Calculated properties

| compound | symmetry | case | theory | result |
|---|---|---|---|---|
| La2Sc2Bi2P | I4/mmm, no. 139 | substitutional antimony impurity at the bismuth site, 1-in-10 replacement | r2SCAN meta-GGA | lattice parameter a 4.889 angstrom; cell parameter along the c axis 16.84 angstrom; avg. dopant–NN distance (9 neighbors) 3.354 angstrom; relative change in volume per atom -0.336 % |
| SrCaGe | F-43m, no. 216 | - | HSE06 hybrid DFT | calculated largest spacing between adjacent energy levels near the Fermi level 0.925 eV; calculated energy of the lowest unoccupied state relative to the highest occupied state 0.925 eV |